formula & system & method & remark & result \\
\hline
AuCu3-type YTl$_{3}$ & crystal structure from r2SCAN & PBEsol + Boltzmann transport with a constant mean free path & the same calculation in r2SCAN missed its lab check; the mean Hall coefficient's sign depends on the scattering that is assumed & ordinary weak-field Hall coefficient at 295 K (negative if electron-like) 0.516 ×10⁻¹⁰ m³/C \\
CH$_{3}$N(CH$_{2}$)CH$_{2}$CN(CH$_{3}$)CH$_{3}$ + O → CH$_{3}$N(CH)CH$_{2}$CN(CH$_{3}$)CH$_{3}$ + OH reaction with all species adsorbed on Ni(111) & - & harmonic transition-state theory on rev-vdW-DF2 & this method missed its lab check on barriers & log10 of the forward rate constant in s⁻¹ (200 °C, per site at unit coverages) 0.7; log10 of the forward rate constant in s⁻¹ (300 °C, per site at unit coverages) 2.9; log10 of the forward rate constant in s⁻¹ (400 °C, per site at unit coverages) 4.6; log10 of the backward rate constant in s⁻¹ (300 °C, per site at unit coverages) 4.7 \\
gaseous Et2S2 & name: diethyl disulfide & r2SCAN-D4//ωB97X-D3(BJ) & - & adiabatic ionization energy 7.60 eV \\
HfO$_{2}$:Sc (Pca2₁, 6.25% cation-site substitution, 1.56% of O sites vacant for charge balance) & film orientation (001), 0% biaxial strain, Hf$_{30}$Sc$_{2}$O$_{63}$ simulation cell, one quasi-random structure & r2SCAN+rVV10 & - & mean Born effective charge of Sc 3.90 e; mean Born effective charge of Hf 5.17 e; mean Born effective charge of O -2.59 e \\
amorphous HfF$_{4}$ & reaction HfCl2* + F* + HCl(g) → HfCl3* + HF(g) at a top Hf atom (originally bonded to 6 F), surface area of 1.39 nm² per cell & r2SCAN+rVV10 & not checked against measurements; a state may be metastable; one site of one small amorphous model & reaction energy of the ligand's uptake 0.43 eV \\
gas-phase reaction Al(CH3CH(CH3)O)(N(CH3)2)2 → Al(N(CH3)2)2(CH3CHO) + CH3 & - & PBE0-D3(BJ) & not checked against measurements & reaction enthalpy at 298 K 342.4 kJ/mol; reaction entropy at 298 K and 1 bar 179 J/(mol K) \\
pristine Cu(111) & tricarbonyl(trimethylenemethane)ruthenium adsorbed on a full inhibitor layer of 2,2,6,6-tetramethyl-3,5-heptanedione (enol) (bound by Hthd → C11H19O2* + ½ H2; 1.3 per nm²), less one molecule per cell,, A = 1.48 nm² per cell & r2SCAN+rVV10 & the inhibitors move aside, over an unknown barrier & shortest distance from the molecule's C to the surface's Cu 2.14 Å; height of the precursor's Ru above the undisturbed layer's top heavy atom -2.7 Å; net Bader charge of the adsorbed molecule -0.67 e \\
amorphous indium-gallium oxide (1:1 In:Ga) & O atom (bonded to 3 In and 1 Ga; 3.90 Å from the defect) at interstitial H (charge -1; as a hydroxyl; nearest metals Ga at 2.4 Å, Ga at 2.5 Å, In at 2.7 Å, In at 2.7 Å and Ga at 2.7 Å) & HSE06 on r2SCAN geometries & such values missed their lab check; a learned potential made the glass; metals trap two of the electrons, and in HSE06 such forms are almost never as stable as charge +1; includes a lasting rearrangement of the glass & quadrupole coupling C_Q of ¹⁷O 2.32 MHz \\
CH$_{2}$CHCHC adsorbate on Ir(211) & - & RPBE//rev-vdW-DF2 & the same calculation in rev-vdW-DF2 missed its lab check & formation energy (against CH4(g) and H2(g)) 4.12 eV \\
2H-tungsten diselenide & gallium incorporated on the tungsten sublattice & HSE06 & not checked against measurements & transition level above valence band (0/-1) 0.55 eV; transition level below conduction band (0/-1) 0.96 eV; transition level above valence band (-1/-2) 1.10 eV; transition level below conduction band (-1/-2) 0.41 eV \\
a-SiO$_{2}$ & one HCl molecule, site of lowest insertion energy in one supercell, nearest atom of the unperturbed glass 3.31 Å from its center, tightest contact H–O 2.06 Å, thermal motion neglected & r2SCAN+rVV10 & a learned potential made the glass & Bader charge of the molecule -0.01 e; bond length in the molecule 1.291 Å; largest displacement of an atom of the glass 0.04 Å; strain energy of the glass 0.02 eV \\
monolayer MoS2, after adsorbing 1.4 F per nm² & removal of one surface atom as SF2(g), 1.40 nm² cell & rev-vdW-DF2//r2SCAN+rVV10 & not checked against measurements; an upper bound & removal energy (at the easiest site found, with any ligands taken from the surface) 1.73 eV \\